Relaxed structures from a DFT study of the aqueous oxidation of the Si-P bond of SiH2(OH)-PH2 (a cluster model of phosphorus-doped silicon) by H2O2 with HCl; 3 further explicit waters, its parts already together, multistep oxidation

They can include metastable forms and fragments. Learned potentials proposed many of the starting structures.

The reactants' complex (1 Cl, 14 H, 6 O, 1 P and 1 Si atoms, singlet), relaxed in B3LYP-D4 in a continuum of water:
23
pbc="F F F"
O -0.361 1.217 1.167
Si -1.528 2.124 0.392
P -1.865 1.345 -1.711
O 1.663 1.616 -1.261
O 1.974 0.918 -0.043
Cl -1.38 -1.547 1.982
O 1.566 -2.596 1.791
O 1.734 -1.636 -0.572
O -0.756 -1.867 -1.084
H -0.643 0.308 1.466
H -2.811 2.015 1.129
H -1.022 3.514 0.414
H -3.126 1.977 -1.879
H -1.11 2.337 -2.386
H 2.122 2.466 -1.137
H 1.595 -3.565 1.841
H 1.131 1.042 0.491
H 0.625 -2.35 1.974
H 1.894 -0.649 -0.414
H 1.749 -2.072 0.363
H -1.113 -1.058 -1.5
H 0.745 -1.716 -0.871
H -1.082 -1.823 -0.152

The products' complex (1 Cl, 14 H, 6 O, 1 P and 1 Si atoms, singlet), relaxed in B3LYP-D4 in a continuum of water:
23
pbc="F F F"
O -1.647 -0.859 1.29
Si -0.934 -2.281 1.745
P 1.507 1.175 1.351
O -1.785 -0.452 -1.502
O -0.283 -3.075 0.459
Cl 1.294 -1.292 -1.553
O 1.14 1.696 -2.509
O -0.99 1.929 -1.094
O -0.002 1.309 1.224
H 2.031 1.912 2.426
H -1.983 -3.17 2.278
H 0.106 -1.971 2.757
H 2.204 1.621 0.218
H 1.938 -0.143 1.561
H 1.893 2.209 -2.173
H 0.294 -2.56 -0.157
H 1.326 0.761 -2.25
H -1.952 -0.704 -0.566
H -0.884 -0.815 -1.672
H -0.145 1.957 -1.681
H -0.636 1.794 -0.152
H -1.413 1.007 -1.317
H -1.08 -0.046 1.317

An intermediate (1 Cl, 14 H, 6 O, 1 P and 1 Si atoms, singlet), relaxed in B3LYP-D4 in a continuum of water:
23
pbc="F F F"
O -0.779 -1.306 0.767
Si 0.35 -0.883 1.979
P 2.039 0.002 0.712
O 0.404 1.669 -2.172
O 1.869 -0.127 -0.809
Cl 2.186 0.027 3.736
O 0.285 -2.2 -1.528
O -2.658 0.237 0.173
O -1.519 2.342 -0.472
H -0.452 -1.77 -0.053
H 0.723 -2.169 2.591
H -0.475 0.068 2.737
H 2.198 1.348 1.091
H 3.242 -0.591 1.133
H 0.952 0.996 -1.685
H -3.152 -0.129 -0.582
H -0.81 2.12 -1.147
H 0.765 -3.041 -1.505
H -1.883 -0.435 0.409
H -2.107 2.987 -0.897
H -2.203 1.156 -0.135
H 0.974 -1.499 -1.402
H 0.052 1.199 -2.943

An intermediate (1 Cl, 14 H, 6 O, 1 P and 1 Si atoms, singlet), relaxed in B3LYP-D4 in a continuum of water:
23
pbc="F F F"
O -0.568 0.762 2.278
Si -0.095 2.356 2.009
P 0.516 1.779 -0.26
O -1.733 -0.626 0.316
O -0.462 0.932 -1.14
Cl -0.587 2.901 4.238
O 0.584 -0.646 -3.061
O -0.717 -2.95 0.12
O 1.437 -2.672 -1.465
H -0.86 0.589 3.189
H 1.304 2.794 2.208
H -1.096 3.331 1.529
H 0.799 2.988 -0.942
H 1.802 1.183 -0.31
H -1.413 -0.243 1.182
H -1.337 -1.58 0.234
H 0.204 -0.01 -2.4
H 1.275 -0.148 -3.524
H -1.233 0 -0.389
H -1.31 -3.579 -0.319
H 0.089 -2.883 -0.466
H 2.201 -2.36 -0.958
H 1.2 -1.92 -2.069

An intermediate (1 Cl, 14 H, 6 O, 1 P and 1 Si atoms, singlet), relaxed in B3LYP-D4 in a continuum of water:
23
pbc="F F F"
O -0.251 -1.798 -1.133
Si -2.057 -0.716 0.056
P -0.534 -0.677 1.737
O -4.068 -0.54 1.722
O -3.383 0.206 0.681
Cl 1.672 -0.07 -2.896
O 3.394 0.05 -0.312
O 1.687 1.512 0.857
O 0.53 2.313 -1.251
H 0.306 -2.446 -0.673
H -2.659 -2.023 -0.265
H -1.777 0.214 -1.053
H -0.238 -2.06 1.797
H -1.441 -0.65 2.826
H -3.813 -0.053 2.527
H 2.442 0.925 0.439
H 1.057 0.876 1.295
H 0.374 -1.237 -1.653
H 2.961 -0.03 -1.2
H 4.246 0.485 -0.475
H 1.17 1.897 0.036
H 0.816 1.594 -1.87
H -0.436 2.229 -1.192

An intermediate (1 Cl, 14 H, 6 O, 1 P and 1 Si atoms, singlet), relaxed in B3LYP-D4 in a continuum of water:
23
pbc="F F F"
O -0.679 -1.313 -1.087
Si -0.212 -0.15 -2.146
P -1.03 1.868 -1.421
O 1.059 1.261 1.547
O -0.496 2.406 -0.099
Cl 1.394 -2.743 0.573
O -0.172 -0.75 2.497
O 2.933 -0.027 0.318
O -2.451 -0.662 0.986
H 0.013 -1.798 -0.549
H -0.86 -0.339 -3.463
H 1.258 -0.023 -2.241
H -0.812 2.762 -2.493
H -2.436 1.741 -1.419
H 0.531 0.472 1.973
H 0.435 1.714 0.866
H -3.127 -1.338 1.145
H -1.06 -0.739 2.057
H 0.313 -1.471 2.034
H 3.004 0.204 -0.622
H 2.542 -0.935 0.331
H -1.97 -0.963 0.185
H 1.822 0.823 1.026

An intermediate (1 Cl, 14 H, 6 O, 1 P and 1 Si atoms, singlet), relaxed in B3LYP-D4 in a continuum of water:
23
pbc="F F F"
O 0.985 0.168 -2.406
Si 1.819 0.165 -0.993
P 0.767 1.678 0.381
O -2.321 0.317 -0.33
O -0.575 2.244 -0.294
Cl 3.117 0.708 1.655
O -1.149 -1.62 1.079
O -1.473 -0.844 -2.665
O 1.011 -1.356 2.745
H 0.072 -0.229 -2.493
H 1.763 -1.146 -0.325
H 3.153 0.688 -1.317
H 0.39 1.177 1.63
H 1.506 2.842 0.593
H -3.218 0.481 -0.002
H -1.317 1.551 -0.336
H 1.704 -0.718 2.454
H -0.864 -2.293 0.442
H -1.919 -0.379 0.265
H -1.944 -0.418 -1.91
H -1.899 -0.496 -3.463
H 0.751 -1.052 3.629
H -0.362 -1.469 1.661
